compound; method; remark; valence-band offset (β-AlGaO3 minus β-Al1.25In0.25Ga0.5O3) [eV]
junction between β-AlGaO3 and β-Al1.25In0.25Ga0.5O3 on β-Ga2O3(−201); a dielectric-dependent hybrid with spin–orbit coupling; this method failed a lab check: barrier for holes; -0.066